According to r2SCAN+rVV10, CaFeB in P4/nmm has a Fe local moment of 1.15 μB and a B local moment of -0.10 μB.
According to r2SCAN+rVV10, Rb2LaUTe4 in P2/m has a U local moment of 2.83 μB.
According to r2SCAN+U, LiNiIrO₄ in Imma has a Ni local moment of 1.56 μB and an Ir local moment of -0.78 μB.
According to r2SCAN+U, Cs₂Co₃CrF₁₂ in R3̄m has a Co local moment of 2.84 μB and a Cr local moment of -2.39 μB.
At the r2SCAN+U level, YAg2CuF8 in P-1 shows an Ag local moment of -0.32 μB and a Cu local moment of 0.77 μB.
According to r²SCAN, Nb₂CrFe in P4/mmm has a Nb local moment of -0.38 μB, a Cr local moment of 0.56 μB and a Fe local moment of 1.90 μB.
At the r²SCAN level, ScNi₉Zn₂ in P4/mmm shows a Sc local moment of -0.09 μB.
At the r²SCAN level, FePd₆Pt₂ in P4₂/mnm shows a Fe local moment of 3.57 μB and a Pt local moment of 0.45 μB.
At the r2SCAN+U level, Sr₂CoFeO₆ in Cmmm shows a Co local moment of 2.49 μB and a Fe local moment of 3.35 μB.
At the r²SCAN level, Hf₃MnNi₁₂ in P4/mmm shows a Mn local moment of 3.72 μB.
At the r2SCAN+U level, BiGaCrO₅ in C2/c shows a Cr local moment of 1.89 μB.
According to r²SCAN, Co₂MnS₄ in Imma has a Mn local moment of 3.39 μB.